HSE06 gives MoRh<sub>8</sub>Ta (space group Cmmm) ((001) in-plane biaxial strain of +1%) a computed band gap E<sub>g</sub> of 0.00 eV. HSE06 gives Ir8Li3MgGe4 (space group I4/mmm) a computed band gap E<sub>g</sub> of 0.00 eV. HSE06 predicts that ordered Hf<sub>0.75</sub>Zr<sub>0.25</sub>O<sub>2</sub> (space group Cc) has a computed band gap E<sub>g</sub> of 4.83 eV. HSE06 gives Pd<sub>2</sub>Sn<sub>2</sub>Y (space group I4/mmm) (constrained to the YPd<sub>2</sub>Ge<sub>2</sub> lattice) a computed band gap E<sub>g</sub> of 0.00 eV. HSE06+D3(BJ) predicts that C₁₂H₁₆Cl₂AgN₄O₈ (space group P1̄, #2) has a computed band gap E<sub>g</sub> of 0.00 eV. HSE06+D3 predicts that AsCl3 (space group R-3) (at 3 GPa) has a computed band gap E<sub>g</sub> of 4.48 eV. LDA gives CTe<sub>2</sub> (carbon ditelluride) (space group Pnma) a computed band gap E<sub>g</sub> of 0.68 eV. r2SCAN+rVV10 predicts that TaNi2B4 (space group Immm) (at 3 GPa) has a computed band gap E<sub>g</sub> of 0.00 eV. WC gives CoNiSc<sub>2</sub>Zn<sub>2</sub> (space group Pmma) a computed band gap E<sub>g</sub> of 0.00 eV. rVV10 predicts that AtI<sub>7</sub>Sn<sub>4</sub> (space group Cm) has a computed band gap E<sub>g</sub> of 1.47 eV. HSE06 gives Cs2ZnS2 (space group Ibam) a computed band gap E<sub>g</sub> of 3.66 eV. ωB97X gives Cd<sub>2</sub>HgMg<sub>3</sub>Se<sub>6</sub> (space group P3m1) (under 4 GPa pressure) a computed band gap E<sub>g</sub> of 6.11 eV. r2SCAN+D3(BJ)+SOC gives ordered Hf<sub>0.2</sub>Ti<sub>0.8</sub>W (space group P4/mmm) a computed band gap E<sub>g</sub> of 0.00 eV. MVS predicts that ordered HgSe<sub>0.75</sub>S<sub>0.25</sub> (space group Cm) has a computed band gap E<sub>g</sub> of 1.77 eV. PBEsol gives As<sub>2</sub>GaIn<sub>3</sub>P<sub>2</sub> (space group Amm2) a computed band gap E<sub>g</sub> of 0.00 eV. vdW-DF2 predicts that CoCu<sub>2</sub>Sc (space group P4/mmm) has a computed band gap E<sub>g</sub> of 0.00 eV. r2SCAN+D3(BJ) gives laitakarite (Bi<sub>4</sub>Se<sub>3</sub>) ((10-10) in-plane biaxial strain of -2%) a computed band gap E<sub>g</sub> of 0.00 eV. HISS+SOC gives As<sub>2</sub>LaNi (space group P4/nmm) ((001) in-plane biaxial strain of +1%) a computed band gap E<sub>g</sub> of 0.00 eV. r2SCAN predicts that Li<sub>3</sub>O<sub>4</sub>Rh (space group I4/mmm) has a computed band gap E<sub>g</sub> of 0.00 eV. WC gives AlKSe<sub>2</sub> (space group I-42d) (under 2 GPa pressure) a computed band gap E<sub>g</sub> of 2.69 eV. MS-B86bl predicts that IrY<sub>3</sub>Zn<sub>2</sub> (space group P4/mmm) has a computed band gap E<sub>g</sub> of 0.00 eV. SCAN predicts that CrPt2In (space group P4/mmm) (-2.4% biaxial strain in the (001) plane) has a computed band gap E<sub>g</sub> of 0.00 eV. PBEsol gives Cu<sub>4</sub>MgTa (space group F-43m) ((001) in-plane biaxial strain of -0.75%) a computed band gap E<sub>g</sub> of 0.00 eV. WC gives CdF<sub>6</sub>Mo (space group R-3) a computed band gap E<sub>g</sub> of 0.00 eV. r2SCAN-L predicts that AuCu<sub>2</sub>GaTe<sub>4</sub> (space group Amm2) has a computed band gap E<sub>g</sub> of 0.00 eV. vdW-DF-C09 predicts that AlMoNiTa (space group F-43m) ([001] axis strained by +1.5%, remaining dimensions unchanged) has a computed band gap E<sub>g</sub> of 0.00 eV. r2SCAN+rVV10 gives C6H3Cl3 (space group C2/c) a computed band gap E<sub>g</sub> of 3.88 eV. HSE06 predicts that Zr2Pt2Se5Te3 (space group Pm) has a computed band gap E<sub>g</sub> of 0.00 eV. HSE06@PBE predicts that Sr3CaSe4 (space group Pm-3m) (+1.12% shear strain between [110] and [001]) has a computed band gap E<sub>g</sub> of 3.06 eV. DD-PBE0 gives C<sub>2</sub>Cl<sub>3</sub>N (space group P2<sub>1</sub>/c) (under 1.5 GPa pressure) a computed band gap E<sub>g</sub> of 7.55 eV. AM05 gives Ba2Pd6GaAs (space group R-3m) (-1.5% uniaxial strain along [0001], other dimensions held) a computed band gap E<sub>g</sub> of 0.00 eV. PBEsol+U predicts that a sheet of ZnCl<sub>2</sub> (zinc chloride) (strained +1.5% along both in-plane axes) has a computed band gap E<sub>g</sub> of 4.94 eV.